DFT results

r²SCAN+U gives Rb4YPu3O12 (Immm) a principal EFG component V_zz at the Rb site of -1.56 ×10²¹ V/m², a Rb-site field-gradient asymmetry parameter of 0.77, a magnitude of the Rb quadrupole coupling constant of 5.05 MHz, a Rb NQR frequency ν_NQR (highest line) of 2.76 MHz, a principal EFG component V_zz at the Y site of -2.94 ×10²¹ V/m² and an Y-site field-gradient asymmetry parameter of 0.26.

r2SCAN gives WNi9In2 (P4/mmm) a principal EFG component V_zz at the W site of 3.89 ×10²¹ V/m², a W-site field-gradient asymmetry parameter of 0.00, a principal EFG component V_zz at the In site of 1.07 ×10²¹ V/m², an In-site field-gradient asymmetry parameter of 0.00, a magnitude of the In quadrupole coupling constant of 19.9 MHz and an In NQR frequency ν_NQR (highest line) of 3.32 MHz.

r²SCAN+rVV10 gives CsTlGeSe₂S (P1̄, #2) a principal EFG component V_zz at the Ge site of 6.32 ×10²¹ V/m², a Ge-site field-gradient asymmetry parameter of 0.77, a magnitude of the Ge quadrupole coupling constant of 30.0 MHz, a Ge NQR frequency ν_NQR (highest line) of 4.75 MHz, a principal EFG component V_zz at the S site of -14.2 ×10²¹ V/m² and a S-site field-gradient asymmetry parameter of 0.65.

r2SCAN gives Ni6GeSe2 (I4mm) a principal EFG component V_zz at the Ge site of -1.85 ×10²¹ V/m², a Ge-site field-gradient asymmetry parameter of 0.02, a magnitude of the Ge quadrupole coupling constant of 8.77 MHz and a Ge NQR frequency ν_NQR (highest line) of 1.46 MHz.

r2SCAN predicts that PdSe (R3m, #160) has a principal EFG component V_zz at the Se site of 2.39 ×10²¹ V/m² and a Se-site field-gradient asymmetry parameter of 0.02.

r2SCAN gives Sc₃Rh₂Si₃ (Cmcm, #63) a principal EFG component V_zz at the Rh site of 4.67 ×10²¹ V/m² and a Rh-site field-gradient asymmetry parameter of 0.99.

r2SCAN predicts that CaAu₂GaSn (P4/nmm, #129) has a principal EFG component V_zz at the Ca site of 0.65 ×10²¹ V/m², a Ca-site field-gradient asymmetry parameter of 0.00, a magnitude of the Ca quadrupole coupling constant of 0.644 MHz, a Ca NQR frequency ν_NQR (highest line) of 0.138 MHz, a principal EFG component V_zz at the Ga site of -2.51 ×10²¹ V/m² and a Ga-site field-gradient asymmetry parameter of 0.00.

r²SCAN+rVV10 gives C3H7KN8O4 (P-1) a principal EFG component V_zz at the K site of -0.72 ×10²¹ V/m², a K-site field-gradient asymmetry parameter of 0.41, a magnitude of the K quadrupole coupling constant of 1.06 MHz and a K NQR frequency ν_NQR (highest line) of 0.542 MHz.

r2SCAN gives BiScIrO₆ (P3̄1c, #163) a principal EFG component V_zz at the Bi site of -7.29 ×10²¹ V/m², a Bi-site field-gradient asymmetry parameter of 0.19, a magnitude of the Bi quadrupole coupling constant of 74.4 MHz, a Bi NQR frequency ν_NQR (highest line) of 12.4 MHz, a principal EFG component V_zz at the Sc site of 1.62 ×10²¹ V/m² and a Sc-site field-gradient asymmetry parameter of 0.06.

r2SCAN gives Rh7Te (Fm-3m) a principal EFG component V_zz at the Te site of 0.00 ×10²¹ V/m².

r²SCAN+rVV10 predicts that AgBiBr₄ (P2/m, #10) has a principal EFG component V_zz at the Ag site of 6.47 ×10²¹ V/m², an Ag-site field-gradient asymmetry parameter of 0.20, a principal EFG component V_zz at the Bi site of -20.6 ×10²¹ V/m², a Bi-site field-gradient asymmetry parameter of 0.25, a magnitude of the Bi quadrupole coupling constant of 210 MHz and a Bi NQR frequency ν_NQR (highest line) of 34.8 MHz.

r2SCAN predicts that ordered TaW₀.₈Mo₀.₂ (P4/mmm, #123) has a principal EFG component V_zz at the Mo site of -0.39 ×10²¹ V/m², a Mo-site field-gradient asymmetry parameter of 0.00, a magnitude of the Mo quadrupole coupling constant of 0.207 MHz and a Mo NQR frequency ν_NQR (highest line) of 0.062 MHz.

r2SCAN gives Li₉Mg₃(PO₄)₄F₃ (P6₃, #173) a principal EFG component V_zz at the Mg site of -0.68 ×10²¹ V/m², a Mg-site field-gradient asymmetry parameter of 0.37, a magnitude of the Mg quadrupole coupling constant of 3.28 MHz, a Mg NQR frequency ν_NQR (highest line) of 0.959 MHz, a principal EFG component V_zz at the F site of 3.26 ×10²¹ V/m² and a F-site field-gradient asymmetry parameter of 0.53.

r2SCAN gives CaLa₂Zn₄Si₄ (Immm, #71) a principal EFG component V_zz at the Ca site of -1.41 ×10²¹ V/m², a Ca-site field-gradient asymmetry parameter of 0.03, a magnitude of the Ca quadrupole coupling constant of 1.39 MHz, a Ca NQR frequency ν_NQR (highest line) of 0.298 MHz, a principal EFG component V_zz at the La site of -3.33 ×10²¹ V/m² and a La-site field-gradient asymmetry parameter of 1.

r2SCAN gives Mn₆Ni₁₆P₇ (Fm3̄m, #225) a principal EFG component V_zz at the Mn site of 2.74 ×10²¹ V/m², a Mn-site field-gradient asymmetry parameter of 0.00, a magnitude of the Mn quadrupole coupling constant of 21.9 MHz and a Mn NQR frequency ν_NQR (highest line) of 6.57 MHz.

r2SCAN predicts that SrMg₂InSn (I4mm, #107) has a principal EFG component V_zz at the Sr site of 1.82 ×10²¹ V/m², a Sr-site field-gradient asymmetry parameter of 0.00, a magnitude of the Sr quadrupole coupling constant of 13.5 MHz, a Sr NQR frequency ν_NQR (highest line) of 2.24 MHz, a principal EFG component V_zz at the Mg site of -0.66 ×10²¹ V/m² and a Mg-site field-gradient asymmetry parameter of 0.18.

r2SCAN gives LaMgPdGe₂ (I4̄m2, #119) a principal EFG component V_zz at the La site of 3.67 ×10²¹ V/m², a La-site field-gradient asymmetry parameter of 0.00, a magnitude of the La quadrupole coupling constant of 18.3 MHz, a La NQR frequency ν_NQR (highest line) of 3.92 MHz, a principal EFG component V_zz at the Mg site of -0.46 ×10²¹ V/m² and a Mg-site field-gradient asymmetry parameter of 0.00.

r2SCAN gives KTlCdF₄ (I4mm, #107) a principal EFG component V_zz at the Cd site of -0.51 ×10²¹ V/m² and a Cd-site field-gradient asymmetry parameter of 0.00.

r²SCAN+rVV10 gives ordered K₀.₅Na₀.₅GaCl₄ (R3̄, #148) a principal EFG component V_zz at the K site of -0.42 ×10²¹ V/m², a K-site field-gradient asymmetry parameter of 0.00, a magnitude of the K quadrupole coupling constant of 0.616 MHz, a K NQR frequency ν_NQR (highest line) of 0.308 MHz, a principal EFG component V_zz at the Na site of -0.085 ×10²¹ V/m² and a Na-site field-gradient asymmetry parameter of 0.00.

r²SCAN+rVV10 gives Al2PuCl8 (C2/c) a principal EFG component V_zz at the Al site of -2.05 ×10²¹ V/m², an Al-site field-gradient asymmetry parameter of 0.57, a magnitude of the Al quadrupole coupling constant of 7.27 MHz and an Al NQR frequency ν_NQR (highest line) of 2.06 MHz.

r2SCAN gives Ba₂SrUO₆ (Fm3̄m, #225) a principal EFG component V_zz at the Ba site of 0.00 ×10²¹ V/m², a principal EFG component V_zz at the Sr site of 0.00 ×10²¹ V/m², a principal EFG component V_zz at the U site of 0.00 ×10²¹ V/m², a principal EFG component V_zz at the O site of -1.28 ×10²¹ V/m², an O-site field-gradient asymmetry parameter of 0.00 and a magnitude of the O quadrupole coupling constant of 0.794 MHz.

r2SCAN gives SrScIr₄ (F4̄3m, #216) a principal EFG component V_zz at the Sr site of 0.00 ×10²¹ V/m² and a principal EFG component V_zz at the Sc site of 0.00 ×10²¹ V/m².

r2SCAN gives Cu₃SnP₇ (P2₁/m, #11) a principal EFG component V_zz at the Sn site of -13.6 ×10²¹ V/m² and a Sn-site field-gradient asymmetry parameter of 0.45.

r2SCAN gives MoCrNiRu (Pmmm, #47) a principal EFG component V_zz at the Ru site of -2.57 ×10²¹ V/m², a Ru-site field-gradient asymmetry parameter of 0.16, a magnitude of the Ru quadrupole coupling constant of 28.6 MHz and a Ru NQR frequency ν_NQR (highest line) of 8.54 MHz.

r2SCAN predicts that Li₂RaGeS₄ (I4̄2m, #121) has a principal EFG component V_zz at the Ge site of -0.48 ×10²¹ V/m², a Ge-site field-gradient asymmetry parameter of 0.00, a magnitude of the Ge quadrupole coupling constant of 2.27 MHz, a Ge NQR frequency ν_NQR (highest line) of 0.378 MHz, a principal EFG component V_zz at the S site of 14.1 ×10²¹ V/m² and a S-site field-gradient asymmetry parameter of 0.15.

r²SCAN+rVV10 gives C₁₃H₁₁BrF₃NO₄ (P1̄, #2) a principal EFG component V_zz at the N site of 5.27 ×10²¹ V/m², a N-site field-gradient asymmetry parameter of 0.98, a magnitude of the N quadrupole coupling constant of 2.60 MHz, a N NQR frequency ν_NQR (highest line) of 2.59 MHz, a principal EFG component V_zz at the Br site of 78.2 ×10²¹ V/m² and a Br-site field-gradient asymmetry parameter of 0.18.

r2SCAN gives BaV₆S₈ (R3̄, #148) a principal EFG component V_zz at the Ba site of -9.64 ×10²¹ V/m², a Ba-site field-gradient asymmetry parameter of 0.00, a magnitude of the Ba quadrupole coupling constant of 55.0 MHz, a Ba NQR frequency ν_NQR (highest line) of 27.5 MHz, a principal EFG component V_zz at the V site of -3.73 ×10²¹ V/m² and a V-site field-gradient asymmetry parameter of 0.60.

r2SCAN predicts that YMgInGe2 (P3m1) has a principal EFG component V_zz at the Y site of 0.58 ×10²¹ V/m², an Y-site field-gradient asymmetry parameter of 0.00, a principal EFG component V_zz at the Mg site of 0.62 ×10²¹ V/m², a Mg-site field-gradient asymmetry parameter of 0.00, a magnitude of the Mg quadrupole coupling constant of 3.00 MHz and a Mg NQR frequency ν_NQR (highest line) of 0.901 MHz.

r2SCAN gives Fe2NbGa (P4/mmm) a principal EFG component V_zz at the Fe site of -1.64 ×10²¹ V/m², a Fe-site field-gradient asymmetry parameter of 0.84, a principal EFG component V_zz at the Nb site of 0.58 ×10²¹ V/m², a Nb-site field-gradient asymmetry parameter of 0.00, a magnitude of the Nb quadrupole coupling constant of 4.49 MHz and a Nb NQR frequency ν_NQR (highest line) of 0.748 MHz.

r2SCAN predicts that Ba2Pd6AlSn (C2/m) has a principal EFG component V_zz at the Ba site of 3.11 ×10²¹ V/m², a Ba-site field-gradient asymmetry parameter of 0.18, a magnitude of the Ba quadrupole coupling constant of 17.7 MHz, a Ba NQR frequency ν_NQR (highest line) of 8.91 MHz, a principal EFG component V_zz at the Al site of -4.58 ×10²¹ V/m² and an Al-site field-gradient asymmetry parameter of 0.05.

r2SCAN gives Ti4MoRh3 (I4/mmm) a principal EFG component V_zz at the Ti site of 0.30 ×10²¹ V/m², a Ti-site field-gradient asymmetry parameter of 0.40, a magnitude of the Ti quadrupole coupling constant of 1.77 MHz, a Ti NQR frequency ν_NQR (highest line) of 0.372 MHz, a principal EFG component V_zz at the Mo site of 0.86 ×10²¹ V/m² and a Mo-site field-gradient asymmetry parameter of 0.00.

r²SCAN+rVV10 predicts that Sr₃SnN (C2/m, #12) has a principal EFG component V_zz at the Sn site of 26.7 ×10²¹ V/m² and a Sn-site field-gradient asymmetry parameter of 0.22.